DFT results

| Formula | Case | Method | Remark | Result |
|---|---|---|---|---|
| bare Cu(111) | reaction [C6H6N]* + AlCl3 → Cl* + [C6H6N]AlCl2 at a full inhibitor layer of aniline (bound by aniline → C6H6N* + ½ H2; 5.4 per nm²), less one molecule per cell,, 1.48 nm² cell, gas at 10 Pa | transition-state theory on r2SCAN+rVV10 | not checked against measurements; a lower path may exist; with estimated vibrations | Arrhenius activation energy at 250 °C, relative to the adsorbed state 1.09 eV; log10 of the attempt frequency for reaction from the adsorbed state in s⁻¹ at 250 °C 13.1; log10 of the first-order rate constant for reaction of the adsorbed species, in s⁻¹, at 250 °C 2.6; log10 of the probability of reaction per gas-surface collision at 250 °C -5.0 |
| bare TiN(100) | tricarbonyl(trimethylenemethane)ruthenium adsorbed on a full inhibitor layer of iodoethane (bound by EtI → C2H5* + I*; 1.7 per nm²), less one molecule per cell,, 1.78 nm² cell | optB88-vdW//r2SCAN+rVV10 | not checked against measurements; a better pose may have been missed; its electronic state is in doubt | E_ads of the molecule (negative = bound) -1.14 eV |
| clean C54-TiSi₂(001) surface | reaction Hf(MeCp)2Me2 → C14H19Hf* + H* (by C-H scission; Hf(MeCp)2Me2 = dimethylbis(methylcyclopentadienyl)hafnium), 1.57 nm² cell, gas at 10 Pa | transition-state theory on rev-vdW-DF2//r2SCAN+rVV10 | this method missed its lab check on sticking probabilities; the slab has a lower form | log10 of the probability of reaction per gas-surface collision at 250 °C 0.0 |
| Ru(0001), with a quarter layer of O in hcp hollows (2×2) | reaction HfCl4 → HfCl3* + Cl* at a full inhibitor layer of butanethiol (bound by BuSH → C4H9S* + ½ H2; 5.7 per nm²), less one molecule per cell,, 1.76 nm² cell | rev-vdW-DF2//r2SCAN+rVV10 | not checked against measurements; from a constrained structure, not a true saddle; the inhibitors move aside, over an unknown barrier; the reference layer relaxed to a lower form; the top may be a constrained point on the way into the layer | saddle-point energy relative to the isolated reactants 0.54 eV; change in transition-state energy on inhibition, inhibited minus uninhibited, most favourable site on each surface 2.44 eV |
| amorphous Si3N4 with 4.3 NH2 and 4.3 NH per nm² | bis(cyclopentadienyl)nickel adsorbed, 1.16 nm² cell | r2SCAN+rVV10 | one patch of a glass that a learned potential made; the slab has a lower form | adsorption-induced change in cell dipole moment, positive with the positive end outward 0.06 e Å; zero-point energy (ZPE) contribution to the adsorption energy 0.03 eV; entropy of adsorption in the harmonic approximation at 250 °C and 1 bar -160 J/(mol K) |
| bare Pt(111) surface | reaction MoO2Cl2 → MoO2Cl* + Cl* at a full inhibitor layer of acetic acid (bound by AcOH → C2H3O2* + ½ H2; 7.2 per nm²), 1.67 nm² cell | optB88-vdW//r2SCAN+rVV10 | not checked against measurements; an inhibitor lifts off the surface, over an unknown barrier; from a constrained structure, not a true saddle; includes a rearrangement of the surface; the inhibitors move aside, over an unknown barrier; the top may be a constrained point on the way into the layer | saddle-point energy relative to the isolated reactants 0.70 eV; change in transition-state energy on inhibition, inhibited minus uninhibited, most favourable site on each surface 1.80 eV |
| bare RuO2(110) versus amorphous SiO2 with 4.1 OH per nm² | initial uptake of HfCl4 with no inhibitor, precursor at 10 Pa | transition-state theory on optB88-vdW//r2SCAN+rVV10 (no better than guessing on published processes) | r2SCAN+rVV10 missed its lab check on sticking probabilities; first steps on ideal surfaces, not a film's selectivity; one patch of a glass that a learned potential made; the slab has a lower form; this approach missed its lab check on selectivity; uptake on RuO2(110) may be too high | log10 of the uptake rate ratio, RuO₂(110) versus SiO₂, 150 °C 0.0; log10 of the uptake rate ratio, RuO₂(110) versus SiO₂, 250 °C 0.0; log10 of the uptake rate ratio, RuO₂(110) versus SiO₂, 350 °C 0.1 |
| amorphous SiO₂ with 4.1 OH per nm² after the reaction O-H* + CoCp(CO)2 → O-Co(CO)₂* + CpH | reaction Co(CO)2* + H2 → Co(CO)(H2)* + CO, 1.45 nm² cell, gas at 10 Pa | transition-state theory on optB88-vdW//r2SCAN+rVV10 | not checked against measurements; a lower path may exist; no saddle was found; one patch of a glass that a learned potential made; the precursor's own reaction is doubtful; the slab has a lower form | log10 of the probability of reaction per gas-surface collision at 250 °C -13.6 |
| bare W(110) surface | reaction WF6 → WF5* + F* at a full inhibitor layer of butanethiol (bound by BuSH → C4H9S* + ½ H2; 6.1 per nm²), 1.48 nm² cell | r2SCAN+rVV10 | not checked against measurements; its electronic state is in doubt; the inhibitors move aside, over an unknown barrier; the top may be a constrained point on the way into the layer | saddle-point energy relative to the isolated reactants 1.82 eV; change in transition-state energy on inhibition, inhibited minus uninhibited, most favourable site on each surface 3.92 eV |
| bare Mo(110) | reaction [C4H9S]* + InCp → C5H5* + [C4H9S]In (InCp = (cyclopentadienyl)indium) at a full inhibitor layer of butanethiol (bound by BuSH → C4H9S* + ½ H2; 5.9 per nm²), less one molecule per cell,, 1.54 nm² cell, gas at 10 Pa | transition-state theory on rev-vdW-DF2//r2SCAN+rVV10 | not checked against measurements; from a constrained structure, not a true saddle; with estimated vibrations | log10 of the first-order rate constant for reaction of the adsorbed species, in s⁻¹, at 250 °C 7.9 |
| amorphous HfO₂ surface with 6.7 F atoms per nm² | reaction MoOCl4 → MoOCl3* + Cl* (with one of the surface's O pulled off it and onto the Mo in the product's settled form), 1.19 nm² cell, gas at 10 Pa | transition-state theory on rev-vdW-DF2//r2SCAN+rVV10 | this method missed its lab check on sticking probabilities; a lower path may exist; an unconfirmed saddle; one patch of a glass that a learned potential made; the slab has a lower form; with estimated vibrations | Arrhenius activation energy at 250 °C, relative to the adsorbed state 0.95 eV; log10 of the first-order rate constant for reaction of the adsorbed species, in s⁻¹, at 250 °C 3.7; log k_b (base 10, backward reaction, s⁻¹) at 250 °C 0.5; base-10 logarithm of the per-site forward rate in s⁻¹ at 250 °C, assuming no reverse reaction 1.5 |
| AlN(0001), with NH2 on three in four of the top Al atoms and NH3 on the rest, carrying the product of N-H* + MoCp2H2 → N-MoH2(C5H5)* + CpH | reaction MoH2(C5H5)* + H2 → MoH3* + CpH, 1.00 nm² cell, gas at 10 Pa | transition-state theory on r2SCAN+rVV10 | not checked against measurements; a higher saddle may lie on the way; a spin crossing wasn't calculated; the polar slab has an unscreened field; the precursor's own reaction is doubtful; the product can fall back, so it assumes a further step that takes 1 s | log10(net TOF / s⁻¹) at 150 °C, without competing reactions -13.0; log10(net TOF / s⁻¹) at 250 °C, without competing reactions -11.3; log10(net TOF / s⁻¹) at 350 °C, without competing reactions -9.6; log10(net TOF / s⁻¹) at 450 °C, without competing reactions -7.4 |
| Si(100)-2×1 fully covered by H–Si–Si–NH₂ dimers with the same orientation along the row | reaction N-H* + RuCp2 → N-Ru(C5H5)* + CpH (RuCp2 = bis(cyclopentadienyl)ruthenium), 1.18 nm² cell | ωB97M-V//r2SCAN+rVV10 | not checked against measurements | reaction energy before product desorption, relative to the separated reactants 1.32 eV; E(separated products) − E(separated reactants) 2.65 eV; ΔE, separated reactants → separated products, annealed surface 1.88 eV; gaseous product desorption energy 1.33 eV |
| hydroxylated rutile SnO₂(110) carrying 4.7 terminal OH per nm² and 4.7 bridging OH per nm² | reaction O-[C3H9Si]* + MoO2Cl2 → O-MoOCl2(O[C3H9Si])* at a full inhibitor layer of (dimethylamino)trimethylsilane (bound by SiMe3(NMe2) + H* → SiC3H9* + C2H7N; 2.3 per nm²), less one molecule per cell,, 1.29 nm² cell, gas at 10 Pa | transition-state theory on rev-vdW-DF2//r2SCAN+rVV10 | not checked against measurements; a structure isn't fully relaxed; from a constrained structure, not a true saddle; sensitive to the slab's thickness; the product can fall back, so it assumes a further step that takes 1 s; with estimated vibrations | log10(net TOF / s⁻¹) at 250 °C, without competing reactions -11.6; log10(net TOF / s⁻¹) at 400 °C, without competing reactions -9.7; log10(net TOF / s⁻¹) at 550 °C, without competing reactions -10.3 |
| hexagonal-phase La₂O₃(0001) hydroxylated to 10.0 OH groups/nm² | reaction [C4H9S]* + Ru(EtCp)2 → EtCp* + [C4H9S]Ru(EtCp) (Ru(EtCp)2 = bis(ethylcyclopentadienyl)ruthenium) at a full inhibitor layer of butanethiol (bound by BuSH + OH* → C4H9S* + H2O; 5.8 per nm²), 1.20 nm² cell, gas at 10 Pa | transition-state theory on HSE06-D3(BJ)//r2SCAN+rVV10 | not checked against measurements; from a constrained structure, not a true saddle; the slab has a lower form; the surface has many forms, and lower ones may exist; with estimated vibrations | log10 of the probability of reaction per gas-surface collision at 250 °C -105.4 |
| amorphous MoO₃ with 4.1 OH/nm² (model of the native oxide on Mo) | tricarbonyl(trimethylenemethane)ruthenium adsorbed on a full inhibitor layer of butanethiol (bound by BuSH + OH* → C4H9S* + H2O; 4.1 per nm²), less one molecule per cell,, 1.46 nm² cell | r2SCAN+rVV10 | not checked against measurements; one patch of a glass that a learned potential made | E_ads of the molecule (negative = bound) -0.77 eV |
| bare Cu(111) versus 4H-SiC(0001), with one H on each top Si atom | initial uptake of (cyclopentadienyl)tris(dimethylamido)hafnium with no inhibitor, precursor at 10 Pa | transition-state theory on optB88-vdW//r2SCAN+rVV10 (no better than guessing on published processes) | r2SCAN+rVV10 missed its lab check on sticking probabilities; first steps on ideal surfaces, not a film's selectivity; this approach missed its lab check on selectivity; uptake on Cu(111) may be too high; uptake on H-terminated SiC is rough | log10 of the uptake rate on Cu(111) over that on H-terminated SiC at 150 °C 20.8; log10 of the uptake rate on Cu(111) over that on H-terminated SiC at 250 °C 17.7; log10 of the uptake rate on Cu(111) over that on H-terminated SiC at 350 °C 15.2 |
| clean WC(0001) (W-terminated) | reaction Ru(tmm)(CO)3 → Ru(tmm)(CO)2* + CO* (Ru(tmm)(CO)3 = tricarbonyl(trimethylenemethane)ruthenium) at a full inhibitor layer of aniline (bound by aniline → C6H6N* + ½ H2; 3.4 per nm²), less one molecule per cell,, 0.88 nm² cell | optB88-vdW//r2SCAN+rVV10 | not checked against measurements; the layer has a lower form | reaction energy before product desorption, relative to the separated reactants -2.03 eV |
| Si0.5Ge0.5(100)-(2×1), with one H on each dimer atom | reaction Si-H* + MoCl5 → Si-Cl* + MoHCl4, 1.22 nm² cell | HSE06-D3(BJ)//r2SCAN+rVV10 | r2SCAN+rVV10 missed its lab check on barriers; one random arrangement of the alloy; the saddle may be that of another motion | activation barrier from the adsorbed state 0.62 eV; saddle-point energy relative to the isolated reactants -0.45 eV |
| 4H-SiC(0001), with one H on each top Si atom | reaction Si-H* + MoF6 → Si-MoF5* + HF, 0.98 nm² cell, gas at 10 Pa | transition-state theory on r2SCAN+rVV10 | this method missed its lab check on sticking probabilities; an electron probably moves on adsorption; its electronic state is in doubt; on the hexagonally stacked one of this polytype's two terraces; with estimated vibrations | log10 of the attempt frequency for reaction from the adsorbed state in s⁻¹ at 250 °C 11.2; log10 of the first-order rate constant for reaction of the adsorbed species, in s⁻¹, at 250 °C -12.0 |
| wurtzite-structure (B4) CoO(0001) with 5.7 bridging OH per nm², standing in for the native oxide of cobalt | reaction O-[C6H11]* + MoCl5 → O-MoCl4* + [C6H11]Cl* at a full inhibitor layer of 3-hexyne (bound by hexyne + H* → C6H11*; 2.8 per nm²), less one molecule per cell,, 1.40 nm² cell | HSE06-D3(BJ)//r2SCAN+rVV10 | not checked against measurements; an unconfirmed saddle; its electronic state is in doubt | saddle-point energy relative to the isolated reactants 0.58 eV; activation barrier from the adsorbed state 3.09 eV |
| disordered RuO₂ on Ru(0001) with an OH density of 3.8 nm⁻² (ruthenium native-oxide model) | reaction hexyne → C6H10* (in which the surface's O-H bond parts; hexyne = 3-hexyne), 1.57 nm² cell | rev-vdW-DF2//r2SCAN+rVV10 | not checked against measurements; its electronic state is in doubt; one patch of a glass that a learned potential made | reaction energy before product desorption, relative to the separated reactants -3.07 eV |
| bare Co(0001) surface | reaction Ru(PhEt)(Et-chd) → Ru(Et-chd)* + PhEt* (Ru(PhEt)(Et-chd) = (1-ethyl-1,4-cyclohexadiene)(ethylbenzene)ruthenium), 1.47 nm² cell, gas at 10 Pa | transition-state theory on optB88-vdW//r2SCAN+rVV10 | r2SCAN+rVV10 missed its lab check on sticking probabilities; crowded by its periodic images; from a constrained structure, not a true saddle; the adsorbed molecule has a nearly broken bond; with estimated vibrations | log10(net TOF / s⁻¹) at 150 °C, without competing reactions 4.2; log10(net TOF / s⁻¹) at 250 °C, without competing reactions 4.1; log10(net TOF / s⁻¹) at 350 °C, without competing reactions 4.1; log10(net TOF / s⁻¹) at 450 °C, without competing reactions 3.9 |
| amorphous WO3 with 4.1 OH per nm² (a model of tungsten's native oxide) | reaction C2H3O2* + H2 → AcOH + H* at a full inhibitor layer of acetic acid (bound by AcOH + OH* → C2H3O2* + H2O; 3.4 per nm²), 1.46 nm² cell, gas at 10 Pa | transition-state theory on HSE06-D3(BJ)//r2SCAN+rVV10 | r2SCAN+rVV10 missed its lab check on layers' densities and losses; from a constrained structure, not a true saddle; one patch of a glass that a learned potential made; other bonds change too; the loss may only thin the layer; the reference surface relaxed to a lower form; with estimated vibrations | log10(net TOF / s⁻¹) at 150 °C, without competing reactions -7.2; log10(net TOF / s⁻¹) at 250 °C, without competing reactions -5.1; log10(net TOF / s⁻¹) at 350 °C, without competing reactions -3.6; log10(net TOF / s⁻¹) at 450 °C, without competing reactions -2.5 |